Simulation summary

With r2SCAN+rVV10, we obtain for Janus monolayer TaOClI of NbOI2 type with Cl on top and I on the bottom (relaxed from a polar initial structure) (remark: not checked against measurements; it has no polar well) a smallest Ta-O separation for Ta atoms having 6 neighbors of 1.92 Å, a d_max(Ta–O) for 6-coordinated Ta of 1.93 Å, a smallest Ta-Cl separation for Ta atoms having 6 neighbors of 2.46 Å, a d_max(Ta–Cl) for 6-coordinated Ta of 2.58 Å, a smallest Ta-I separation for Ta atoms having 6 neighbors of 2.75 Å and a d_max(Ta–I) for 6-coordinated Ta of 2.84 Å.